First-principles data

Hf3ZrIn2C2 (No. 156) by HSE06 (remark: doubtful: it includes the strain energy of another functional's geometry) => ΔHf -0.84 eV/atom
Si3Ge3N8 (Cc) by WC (remark: doubtful: it includes the strain energy of another functional's geometry) => ΔHf -0.64 eV/atom
MgCd2Zn3S6 (No. 8) by PBEsol => ΔHf -0.84 eV/atom
MgCd3Te3S (No. 8) by PET-MAD-S 1.6 (machine-learned potential) => ΔHf -0.78 eV/atom
Ti2Bi (No. 139) by PBEsol => ΔHf -0.20 eV/atom
Ag4HfTe3S (No. 8) by PBEsol => ΔHf -0.32 eV/atom
YPt5As (No. 123) by LDA (remark: doubtful: it includes the strain energy of another functional's geometry) => ΔHf -0.68 eV/atom
Ti3NbC4 (No. 166) by r²SCAN-L => ΔHf -0.94 eV/atom